First-principles data

1. amorphous HfO2 with 6.7 OH per 100 Å² of surface, reaction O-H* + RuCp2 → O-Ru(C5H5)* + CpH (RuCp2 = bis(cyclopentadienyl)ruthenium), 1.19 nm² supercell, gas pressure 10 Pa: transition-state theory on ωB97M-V//r2SCAN+rVV10 (remark: r2SCAN+rVV10 missed its lab check on sticking probabilities; one patch of a glass that a learned potential made) Ea(from adsorbed state, 250 °C) in the Arrhenius rate law 2.42 eV, decadic logarithm of the rate coefficient in s⁻¹ for reaction out of the adsorbed state at 250 °C -11.5, log10 of the rate constant of the reverse reaction in s⁻¹ at 250 °C 6.9, log10 of the reaction probability per impingement at T = 250 °C -17.8
2. Be (P6_3/mmc), I2 stacking fault on (0001): RPBE on r2SCAN geometries (remark: not checked against measurements) planar fault energy 508 mJ/m²
3. gaseous In(NEt2), name: (diethylamido)indium: ωB97M-V//ωB97X-D3(BJ) (remark: not checked against measurements) AIE 6.74 eV
4. 8-formula-unit perovskite CaTiO3 cell containing 1 Ti in place of Ca and 1 vacant Ca site, lowest-energy configuration found, zero stress, space group Pmm2: r2SCAN+rVV10 (remark: not checked against measurements) average bond length at the Ca sites 2.444 angstrom, length of the shortest bond to any calcium atom 2.254 angstrom, ECN of Ca 7.7, largest deviation of Ca from its ideal lattice site 0.62 angstrom, average bond length at the Ti sites 1.938 angstrom, length of the shortest bond to any titanium atom 1.788 angstrom